| formula | symmetry | case | method | remark | result | experimental value |
|---|---|---|---|---|---|---|
| Ba3InO | No. 221 | +1% biaxial strain in the (001) plane | BLYP | - | volume 36 Å³/atom | - |
| BaSrPdMg | No. 160 | - | r²SCAN | doubtful | mean Fermi velocity 3.141 10⁵ m/s | - |
| ZrSn3S3Se5 | No. 156 | on the lattice of TiSn3S3Se5 | rVV10 | - | lowest optical phonon at the zone centre (negative if imaginary) 17.26 cm⁻¹ | - |
| Tl2Ga2AlN5 | No. 160 | - | HSEsol | - | volume 13 Å³/atom | - |
| Ti4PdPt3Ge4 | No. 215 | - | r²SCAN | doubtful | mean electronic relative permittivity 18.04; long-wavelength refractive index (mean over directions) 4.247 | - |
| Pd7Ni | No. 225 | - | TM | doubtful: the run may have ended in a false, metastable or unconverged electronic or spin state | volume 14 Å³/atom | - |
| HfPtPd2 | I4/mmm | - | r²SCAN | - | energy of formation -0.9 eV/atom | - |
| W3Se4Te2 | No. 164 | - | r2SCAN+rVV10 | without LO-TO splitting | top optical phonon 269 cm-1 | - |
| W5Mo3 | No. 229 | on the lattice of Ta5Mo3 | LDA | - | density of states within about 0.2 eV of the Fermi level 0.513 states/eV per atom | - |
| ScGaAl2N4 | No. 6 | -1.5% biaxial strain in the (100) plane, other dimensions held | r²SCAN | - | energy relative to the unstrained cell 8.131 meV/atom; mean in-plane stress, positive in tension -7.404 GPa | - |
| Bi4Se4I3Cl | No. 8 | - | rVV10 | - | mean electron mass 0.45 m_e | - |
| L12 Ni3Co | No. 221 | +2.4% biaxial strain in the (001) plane | PBEsol | - | net moment 0.9 μB/atom | unstrained Co0.25Ni0.75 (alloy, Fm-3m): saturation moment per atom = 0.89 μB |